Holes in yttrium oxyorthogermanate [C2/c, #15] was studied in r2SCAN with spin–orbit coupling, where its Seebeck coefficient S at T = 300 K and doping concentration 1e+18 cm⁻³ equals 709 μV/K, its Seebeck coefficient S at T = 300 K and doping concentration 1e+19 cm⁻³ equals 510 μV/K, its Seebeck coefficient S at T = 300 K and doping concentration 1e+20 cm⁻³ equals 312 μV/K and its Seebeck coefficient S at T = 300 K and doping concentration 1e+21 cm⁻³ equals 109 μV/K.
Within r2SCAN+U, ZnNi4O5 [C2/m] is found to have a phonon free energy at 50 K of 58 meV per atom, a phonon free energy at 100 K of 57 meV per atom, a phonon free energy at 200 K of 49 meV per atom, a phonon free energy at 298 K of 33 meV per atom, a phonon free energy at 600 K of -54 meV per atom and a phonon free energy at 1000 K of -227 meV per atom.
Within r2SCAN with spin–orbit coupling, n-type conduction in PtIn₆Ga₂O₈ [Fm3̄m, #225] (remark: The undoped crystal's own electrons and holes change the coefficient by 10 μV/K or more up to 10¹⁸ per cm³ at 900 K, and the second set's often at heavier doping and lower temperature too. Those values hang on the gap, and on giving electrons and holes the same relaxation time. r2SCAN usually makes a gap too narrow. HSE06 gives these bands a gap of 1.47 eV) is found to have a Seebeck coefficient S at T = 600 K and doping concentration 1e+18 cm⁻³ of -333 μV/K, a Seebeck coefficient S at T = 600 K and doping concentration 1e+19 cm⁻³ of -155 μV/K and a Seebeck coefficient S at T = 600 K and doping concentration 1e+20 cm⁻³ of -51 μV/K.
Within r2SCAN, lithium niobite [R3m, #160] (at 300 kelvin) is found to have an a-axis lattice thermal conductivity of 28 W/(m·K), a κ_lat (b axis) of 28 W/(m·K) and a LTC along the c-axis of 7.3 W/(m·K).
rubidium perchlorate [Pnma, #62] was studied in r2SCAN, where its Rb rms displacement from equilibrium along a, ⟨u_a²⟩^(1/2), at 298 K equals 0.164 angstrom, its root mean square displacement (RMSD) of Rb along the crystallographic b axis at 298 K equals 0.201 angstrom, its square root of the c-axis mean-square displacement (MSD) of Rb at 298 K equals 0.168 angstrom, its Cl rms displacement from equilibrium along a, ⟨u_a²⟩^(1/2), at 298 K equals 0.160 angstrom, its root mean square displacement (RMSD) of Cl along the crystallographic b axis at 298 K equals 0.178 angstrom and its square root of the c-axis mean-square displacement (MSD) of Cl at 298 K equals 0.153 angstrom.
Holes in La₂Si₄CN₆ [Pnma, #62] was studied in HSE06 with spin–orbit coupling, where its Seebeck coefficient S at T = 600 K and doping concentration 1e+18 cm⁻³ equals 649 μV/K, its Seebeck coefficient S at T = 600 K and doping concentration 1e+19 cm⁻³ equals 451 μV/K, its Seebeck coefficient S at T = 600 K and doping concentration 1e+20 cm⁻³ equals 257 μV/K and its Seebeck coefficient S at T = 600 K and doping concentration 1e+21 cm⁻³ equals 94 μV/K.
Within r2SCAN, LBGO [P3₁, #144] (at 300 kelvin) is found to have a frequency at 50% cumulative lattice thermal conductivity of 55 cm⁻¹ and a frequency at 90% cumulative lattice thermal conductivity of 393 cm⁻¹.
InRuO₄ [P2₁/c, #14] was studied in r2SCAN, where its upper limit of the phonon spectrum equals 750 cm⁻¹, its mean phonon frequency equals 365 cm⁻¹, its equivalent Debye temperature for the first phonon frequency moment equals 700 K, its maximum phonon gap equals 26 cm⁻¹, its zero-point energy equals 67.9 meV per atom and its specific isochoric heat capacity cv at T = 298 K equals 0.405 J g⁻¹ K⁻¹.
Within r2SCAN, Y₂GeO₄(CO₃) [P1̄, #2] is found to have a square root of the per-axis mean-square displacement (MSD) of Y at 298 K of 0.072 angstrom, a square root of the per-axis mean-square displacement (MSD) of Ge at 298 K of 0.062 angstrom, a square root of the per-axis mean-square displacement (MSD) of C at 298 K of 0.075 angstrom and a square root of the per-axis mean-square displacement (MSD) of O at 298 K of 0.088 angstrom.
silicon(IV) selenide [I4̄2d, #122] was studied in HSE06, where its high-frequency relative permittivity equals 5.82, its index of refraction equals 2.41, its double refraction equals 0.016, its sub-gap reflectivity R equals 0.171 and its clamped-ion polarisability equals 11.3 Å³ per formula unit.
Within r2SCAN with spin–orbit coupling, n-type conduction in ullmannite-type BiIrTe (remark: The undoped crystal's own electrons and holes change the coefficient by 10 μV/K or more up to 10¹⁸ per cm³ at 600 K and up to 10¹⁹ at 900 K, and the second set's often at heavier doping and lower temperature too. Those values hang on the gap, and on giving electrons and holes the same relaxation time. r2SCAN usually makes a gap too narrow. HSE06 gives these bands a gap of 0.86 eV) is found to have a maximum power factor per unit relaxation time (PF/τ) for Seebeck magnitudes ≥ 100 μV/K at 300 K of 22 ×10¹⁰ W/(m K² s).
Sr₃CaCu₂O₆ [Cm, #8] was studied in r2SCAN and HSE06 (remark: signs depend on the cell's orientation), where its piezoelectric tensor component e11 equals -0.18 C/m², its piezoelectric tensor component e12 equals -0.11 C/m², its piezoelectric tensor component e13 equals 0.04 C/m², its piezoelectric tensor component e15 equals -0.06 C/m², its piezoelectric tensor component e24 equals 0.04 C/m² and its piezoelectric tensor component e26 equals 0.15 C/m².
Within r2SCAN+U, ZnMn₃O₇ [R3̄, #148] (at 300 kelvin) is found to have a median vg of heat-carrying phonons along the κ_max direction of 3.8 km/s and a median relaxation time τ of the heat carriers in the direction of maximum thermal conductivity of 31 ps.
Ca₂Ga₂SiO₆(OH)₂ [I4̄2m, #121] was studied in r2SCAN, where its thermal-expansion term (dE_g/dT)_TE at 300 K equals -0.04 meV/K, its lattice expansion contribution to the zero-point renormalization of the band gap equals -21 meV and its thermal expansion contribution to the band gap renormalization at 300 K (including zero-point expansion) equals -25 meV.
Within r2SCAN with spin–orbit coupling, n-type conduction in CsDyS₂ [P6₃/mmc, #194] is found to have a Seebeck coefficient S at T = 600 K and doping concentration 1e+18 cm⁻³ of -606 μV/K, a Seebeck coefficient S at T = 600 K and doping concentration 1e+19 cm⁻³ of -408 μV/K, a Seebeck coefficient S at T = 600 K and doping concentration 1e+20 cm⁻³ of -217 μV/K and a Seebeck coefficient S at T = 600 K and doping concentration 1e+21 cm⁻³ of -66 μV/K.
Within r2SCAN with spin–orbit coupling, n-type conduction in NaBa₃TaO₆ [R3̄c, #167] is found to have a Seebeck coefficient S at T = 300 K and doping concentration 1e+18 cm⁻³ of -598 μV/K, a Seebeck coefficient S at T = 300 K and doping concentration 1e+19 cm⁻³ of -400 μV/K, a Seebeck coefficient S at T = 300 K and doping concentration 1e+20 cm⁻³ of -210 μV/K and a Seebeck coefficient S at T = 300 K and doping concentration 1e+21 cm⁻³ of -66 μV/K.
α-platinic oxide [P3̄m1, #164] (at 300 kelvin) was studied in r2SCAN+rVV10, where its grain-interior phonon thermal conductivity parallel to a at 100 nm grain size equals 100 W/(m·K), its κL along b in a single 100 nm grain equals 100 W/(m·K) and its lattice thermal conductivity along the c axis within a single 100 nm grain equals 2.8 W/(m·K).
Within r2SCAN+rVV10, ordered Mg₀.₂Cd₀.₈Se [R3m, #160] (at 300 kelvin) is found to have a median mean free path (MFP) of heat-conducting phonons of 83 nm, a median phonon group velocity (heat-carrying modes) of 1.8 km/s and a median lifetime of the phonons responsible for heat conduction of 43 ps.
Within r2SCAN+U, SrNi₂Fe(PO₄)₃ [Imma, #74] (remark: without LO-TO splitting) is found to have a highest optical phonon frequency at Γ of 1115 cm⁻¹.
Within r2SCAN+rVV10, BaGd₂Te₄ [Pnma, #62] (at 600 kelvin) is found to have a κL of 0.80 W/(m·K), a monoisotopic lattice thermal conductivity of 0.80 W/(m·K), a lattice thermal conductivity κL for 100 nm grains of 0.69 W/(m·K), a lattice thermal diffusivity αL of 0.70 mm²/s, a volumetric heat capacity at constant volume of 1.15 MJ/(m³ K) and a heat-capacity-weighted anharmonic linewidth-to-frequency ratio in percent of 3.2.
Within r2SCAN, Mg₂HgCdS₄ [I4̄2m, #121] is found to have a conduction-band Fröhlich electron–phonon coupling constant of 0.937, a binding energy of the electron polaron of 30 meV, a polaronic electron mass of 0.26 m₀, an αh of 1.90, a binding energy E_pol of a hole polaron of 62 meV and a h⁺ polaron eff. mass of 1.4 m₀.
lithium yttrium double tungstate [P2/c, #13] was studied in r2SCAN, where its W rms displacement from equilibrium along a, ⟨u_a²⟩^(1/2), at 298 K equals 0.073 angstrom, its root mean square displacement (RMSD) of W along the crystallographic b axis at 298 K equals 0.086 angstrom, its square root of the c-axis mean-square displacement (MSD) of W at 298 K equals 0.078 angstrom, its O rms displacement from equilibrium along a, ⟨u_a²⟩^(1/2), at 298 K equals 0.101 angstrom, its root mean square displacement (RMSD) of O along the crystallographic b axis at 298 K equals 0.112 angstrom and its square root of the c-axis mean-square displacement (MSD) of O at 298 K equals 0.100 angstrom.
dysprosium(III) hydride [P3̄c1, #165] was studied in r2SCAN (remark: has imaginary modes; without LO-TO splitting), where its highest optical phonon frequency at Γ equals 1401 cm⁻¹.
Within HSE06 with spin–orbit coupling, Hg4Te3Se [Pmn21] is found to have a relaxation-time-normalized electrical conductivity of the undoped crystal parallel to the c axis at 300 K of 0.36 ×10¹⁸ per Ω m s, a relaxation-time-normalized electrical conductivity of the undoped crystal parallel to the c axis at 600 K of 1.2 ×10¹⁸ per Ω m s and a relaxation-time-normalized electrical conductivity of the undoped crystal parallel to the c axis at 900 K of 2.4 ×10¹⁸ per Ω m s.